DFT results

When CH3I adsorbed on Co/Si-terminated CoSi2(110) is calculated with detailed balance with unit sticking on r2SCAN+rVV10//rev-vdW-DF2 (remark: the same calculation in rev-vdW-DF2 missed its lab check on binding energies), the base-10 logarithm of the desorption rate constant in s⁻¹ at 200 °C is 6.4, the base-10 logarithm of the desorption rate constant in s⁻¹ at 300 °C is 7.9 and the base-10 logarithm of the desorption rate constant in s⁻¹ at 400 °C is 8.8.
When the H2O adsorbate on Ru(10-11) is calculated with detailed balance with unit sticking on RPBE//rev-vdW-DF2 (remark: the same calculation in rev-vdW-DF2 missed its lab check on binding energies), the base-10 logarithm of the desorption rate constant in s⁻¹ at 200 °C is 12.8, the base-10 logarithm of the desorption rate constant in s⁻¹ at 300 °C is 13.1 and the base-10 logarithm of the desorption rate constant in s⁻¹ at 400 °C is 13.3.
We ran detailed balance with unit sticking on optB88-vdW//rev-vdW-DF2 on the Al(CH3)2F adsorbate on Mo(321) (remark: the same calculation in rev-vdW-DF2 missed its lab check on binding energies) and found that its base-10 logarithm of the desorption rate constant in s⁻¹ at 200 °C is -5.6, its base-10 logarithm of the desorption rate constant in s⁻¹ at 300 °C is -1.4 and its base-10 logarithm of the desorption rate constant in s⁻¹ at 400 °C is 1.6.
We ran detailed balance with unit sticking on optB88-vdW//rev-vdW-DF2 on HCl adspecies on the Si termination of NiSi2(111) (remark: the same calculation in rev-vdW-DF2 missed its lab check on binding energies) and found that its base-10 logarithm of the desorption rate constant in s⁻¹ at 200 °C is 11.7, its base-10 logarithm of the desorption rate constant in s⁻¹ at 300 °C is 11.9 and its base-10 logarithm of the desorption rate constant in s⁻¹ at 400 °C is 12.1.